First-principles data

formula	case	theory	remark	log10(uptake rate on H-terminated Ge / uptake rate on SiO2) at 400 °C (lower bound)	log10(uptake rate on H-terminated Ge / uptake rate on SiO2) at 500 °C (lower bound)	log10(uptake rate on H-terminated Ge / uptake rate on SiO2) at 600 °C (lower bound)	upper-bound log10 relative uptake rate on H-passivated Ge with respect to SiO2 at 400 °C	upper-bound log10 relative uptake rate on H-passivated Ge with respect to SiO2 at 500 °C	upper-bound log10 relative uptake rate on H-passivated Ge with respect to SiO2 at 600 °C
(100)-oriented Ge substrate (2×1, every dimer atom bonded to one H) relative to an amorphous SiO2 substrate (4.1 OH/nm²)	initial uptake of PCl3 with no inhibitor, precursor at 10 Pa	transition-state theory on rev-vdW-DF2//r2SCAN+rVV10 (no better than guessing on published processes)	this method missed its lab check on sticking probabilities; first steps on ideal surfaces, not a film's selectivity; one patch of a glass that a learned potential made; the limits are for a further step that takes 1 s or no time; the slab has a lower form; this approach missed its lab check on selectivity; uptake on H-terminated Ge may be too low	-7.4	-8.1	-8.6	0.6	0.6	0.6